crystal  space group  system  measured  method  calculated band gap [eV]
cubic Cu₂O  Pn3̄m  +1.5% strain applied along the [111] axis  unstrained Cu2O (Pn-3m): band gap = 2.17 eV (300 K, direct)  PBEsol+D3  0.53
normal spinel MgGa₂O₄  -  +2% equibiaxial strain in (001)  -  HSE06@PBE  4.51